Calculated properties

- rock-salt LuS [Fm-3m], (001) surface, 15.9 Å film: r²SCAN+D3(BJ)+SOC density of states within about 0.2 eV of the Fermi level 0.327 states/eV per atom